* a 4-atom W cluster on Pt(111), lowest flat-lying form: r2SCAN+rVV10 (remark: the program warned about an electronic state) smallest W-W separation within the cluster 2.43 angstrom, shortest distance to a surface Pt atom 2.51 angstrom, overall charge state of the cluster from Bader charge analysis 2.31 e, cluster-projected net spin moment, Hirshfeld scheme 0.6 μB, E$_{adh}$ (vs. isolated cluster at its as-adsorbed geometry, positive if bound) 14.86 eV
* 2-atom W cluster adsorbed on H-passivated Si(100)-2×1, one H bonded to every dimer atom, lowest-energy isomer located, incl. any surface reaction: r2SCAN+rVV10 (remark: it reacts with the surface, and a lower structure may well be missing) smallest W-W separation within the cluster 2.40 angstrom, shortest distance to a surface H atom 1.71 angstrom, overall charge state of the cluster from Bader charge analysis 1.85 e, cluster-projected net spin moment, Hirshfeld scheme 0.0 μB, E$_{adh}$ (vs. isolated cluster at its as-adsorbed geometry, positive if bound) 7.33 eV
* a 4-atom W cluster on TiN(111), with a full layer of O in the places of the next N, and H on one O in three, lowest heaped or upright form: r2SCAN+rVV10 (remark: an idealized termination) smallest W-W separation within the cluster 2.35 angstrom, shortest distance to a surface O atom 2.03 angstrom, overall charge state of the cluster from Bader charge analysis 0.86 e, cluster-projected net spin moment, Hirshfeld scheme 2.4 μB, E$_{adh}$ (vs. isolated cluster at its as-adsorbed geometry, positive if bound) 4.34 eV
* W_3 cluster on the clean AlN(10-10) surface, lowest-energy non-flat-lying structure: r2SCAN+rVV10 smallest W-W separation within the cluster 2.27 angstrom, shortest distance to a surface N atom 2.20 angstrom, overall charge state of the cluster from Bader charge analysis -0.17 e, cluster-projected net spin moment, Hirshfeld scheme 0.0 μB, E$_{adh}$ (vs. isolated cluster at its as-adsorbed geometry, positive if bound) 6.26 eV
* adsorbed W cluster of 5 atoms on alpha-cristobalite SiO$_2$ (101) having 4.9 Si-CH$_3$ terminations per nm², lowest-energy non-flat-lying structure: r2SCAN+rVV10 smallest W-W separation within the cluster 2.29 angstrom, shortest distance to a surface O atom 2.28 angstrom, overall charge state of the cluster from Bader charge analysis 0.22 e, cluster-projected net spin moment, Hirshfeld scheme 1.8 μB, E$_{adh}$ (vs. isolated cluster at its as-adsorbed geometry, positive if bound) 1.64 eV
* a 4-atom W cluster on a free monolayer of MoS2, with one top S in 16 missing, lowest heaped or upright form: r2SCAN+rVV10 smallest W-W separation within the cluster 2.39 angstrom, shortest distance to a surface S atom 2.42 angstrom, overall charge state of the cluster from Bader charge analysis 1.44 e, cluster-projected net spin moment, Hirshfeld scheme 0.0 μB, E$_{adh}$ (vs. isolated cluster at its as-adsorbed geometry, positive if bound) 8.14 eV
* W_5 cluster on the clean GaN(10-10) surface, lowest in energy among the flat-lying isomers: r2SCAN+rVV10 (remark: the program warned about an electronic state) smallest W-W separation within the cluster 2.24 angstrom, shortest distance to a surface N atom 1.92 angstrom, overall charge state of the cluster from Bader charge analysis 1.94 e, cluster-projected net spin moment, Hirshfeld scheme 2.0 μB, E$_{adh}$ (vs. isolated cluster at its as-adsorbed geometry, positive if bound) 13.59 eV
* W_5 cluster adsorbed on Mo(110), lowest in energy among the flat-lying isomers: r2SCAN+rVV10 smallest W-W separation within the cluster 2.49 angstrom, shortest distance to a surface Mo atom 2.42 angstrom, overall charge state of the cluster from Bader charge analysis -0.69 e, cluster-projected net spin moment, Hirshfeld scheme 0.0 μB, E$_{adh}$ (vs. isolated cluster at its as-adsorbed geometry, positive if bound) 21.52 eV
* 4-atom tungsten cluster supported on hydroxylated α-Al$_2$O$_3$(0001) bearing 15.3 bridging OH per square nanometre, lowest-energy non-flat-lying structure: r2SCAN+rVV10 (remark: may include a change of the surface itself) smallest W-W separation within the cluster 2.32 angstrom, shortest distance to a surface O atom 2.17 angstrom, overall charge state of the cluster from Bader charge analysis 0.17 e, cluster-projected net spin moment, Hirshfeld scheme 1.8 μB, E$_{adh}$ (vs. isolated cluster at its as-adsorbed geometry, positive if bound) 3.14 eV
* 5-atom W cluster on bare WC(0001), ending in W, lowest-energy non-flat-lying structure: r2SCAN+rVV10 smallest W-W separation within the cluster 2.49 angstrom, shortest distance to a surface W atom 2.48 angstrom, overall charge state of the cluster from Bader charge analysis -0.35 e, cluster-projected net spin moment, Hirshfeld scheme 0.0 μB, E$_{adh}$ (vs. isolated cluster at its as-adsorbed geometry, positive if bound) 17.42 eV
* W_2 on clean Ge(100)-p(2×2) with buckled dimers, lowest-energy isomer located, incl. any surface reaction: r2SCAN+rVV10 (remark: may include a change of the surface itself; an atom lies within the surface; it reacts with the surface, and a lower structure may well be missing) smallest W-W separation within the cluster 2.75 angstrom, shortest distance to a surface Ge atom 2.49 angstrom, overall charge state of the cluster from Bader charge analysis 0.84 e, cluster-projected net spin moment, Hirshfeld scheme 1.3 μB, E$_{adh}$ (vs. isolated cluster at its as-adsorbed geometry, positive if bound) 9.25 eV